Simulation summary

monoclinic Y<sub>2</sub>ScIn (P2<sub>1</sub>/m, monoclinic)
functional: r²SCAN
density: 5.01 g/cm³
energy above competing phases: 44 meV/atom
cohesive energy: 4.00 eV/atom
states at Fermi level: 0.65 per eV per atom

raspite (PWO)
functional: r²SCAN+rVV10
density: 8.52 g/cm³
energy above competing phases: -70 meV/atom
cohesive energy: 5.92 eV/atom
measured: density 8.45 g/cm³ (raspite, X-ray density)

tetragonal AgAlSnS<sub>4</sub> (I-4, tetragonal)
functional: r²SCAN
density: 3.75 g/cm³
energy above competing phases: 28 meV/atom
cohesive energy: 3.77 eV/atom

monoclinic Li<sub>2</sub>ZnSnS<sub>4</sub> (Pc, monoclinic)
functional: r²SCAN
density: 3.16 g/cm³
energy above competing phases: -23 meV/atom
cohesive energy: 3.50 eV/atom
measured: Li2ZnSnS4 (phase not stated): density 3.173 g/cm³ (calculated from X-ray cell)

K2U3Te4O18 (P-1)
functional: r²SCAN+rVV10
density: 6.29 g/cm³
energy above competing phases: -16 meV/atom
cohesive energy: 5.28 eV/atom

tetragonal Ti<sub>4</sub>VGe<sub>3</sub> (I4/mcm, tetragonal)
functional: r²SCAN
density: 6.20 g/cm³
energy above competing phases: 20 meV/atom
cohesive energy: 5.08 eV/atom
states at Fermi level: 0.54 per eV per atom

Na2Te2O7 (Imma)
functional: r²SCAN+rVV10
density: 5.06 g/cm³
energy above competing phases: -52 meV/atom
cohesive energy: 3.91 eV/atom

rhombohedral BaPb<sub>2</sub>Bi<sub>2</sub> (R-3m, rhombohedral)
functional: r²SCAN
density: 8.28 g/cm³
energy above competing phases: -23 meV/atom
cohesive energy: 2.95 eV/atom
states at Fermi level: 0.04 per eV per atom

WCr11Si24 (F222)
functional: r²SCAN
density: 5.61 g/cm³
energy above competing phases: 32 meV/atom
cohesive energy: 4.64 eV/atom

rhombohedral Ce<sub>2</sub>Fe<sub>12</sub>Co<sub>5</sub> (R-3m, rhombohedral)
functional: r²SCAN
density: 7.97 g/cm³
energy above competing phases: 125 meV/atom
cohesive energy: 4.62 eV/atom
states at Fermi level: 0.98 per eV per atom

Zn2FeCr3O8 (R-3m)
functional: r²SCAN+U
density: 5.35 g/cm³
energy above competing phases: 1 meV/atom

monoclinic Sc<sub>2</sub>Hf<sub>3</sub>N<sub>4</sub> (C2/m, monoclinic)
functional: r²SCAN
density: 9.83 g/cm³
energy above competing phases: 77 meV/atom
cohesive energy: 7.00 eV/atom
states at Fermi level: 0.34 per eV per atom